* V2Pd (Fd-3m), Cd substituting for Pd, 1 in 8: DFT-r2SCAN lattice parameter a 6.924 Å, avg. dopant–NN distance (16 neighbors) 2.927 Å, change in average atomic volume 1.440 %
* MnFeCo2Ni4 (P-4m2, No. 115), substitutional lithium on the manganese site, 1 in 4: DFT-r2SCAN lattice parameter a 3.526 Å, c-axis lattice parameter 7.093 Å, avg. dopant–NN distance (12 neighbors) 2.491 Å, change in average atomic volume -0.347 %
* KO2Cl (Cmcm, No. 63), substitutional bromine on the chlorine site, 1 in 8: DFT-HSE06 lattice parameter a 6.188 Å, cell parameter along the b axis 6.527 Å, c-axis lattice parameter 7.491 Å, avg. dopant–NN distance (2 neighbors) 1.715 Å, change in average atomic volume 0.553 %
* MgCd2Hg4Te7 (Cm, No. 8), substitutional antimony on the tellurium site (next to 3 Cd and 1 Hg), 1 in 21: DFT-r2SCAN lattice parameter a 20.19 Å, cell parameter along the b axis 4.625 Å, c-axis lattice parameter 11.34 Å, avg. dopant–NN distance (4 neighbors) 2.746 Å, change in average atomic volume -0.260 %
* InGaSeTe, sheet: DFT-r2SCAN lattice parameter a 4.065 Å, thickness between the outermost atoms 5.154 Å
* Mn3Fe4Pd3Ni4 (P4mm, No. 99): DFT-PBEsol lattice parameter a 2.649 Å, c-axis lattice parameter 24.48 Å
* Rh4NiIn5 (P4/mmm), Al substituting for In (site 1 of 3), 1 in 20: DFT-r2SCAN lattice parameter a 3.147 Å, c-axis lattice parameter 16.20 Å, avg. dopant–NN distance (8 neighbors) 2.678 Å, change in average atomic volume -0.928 %
* PtPdS4 (P21/c, No. 14): r²SCAN+rVV10 lattice parameter a 7.791 Å, cell parameter along the b axis 5.450 Å, c-axis lattice parameter 5.538 Å, β angle of the conventional unit cell 93.46 degrees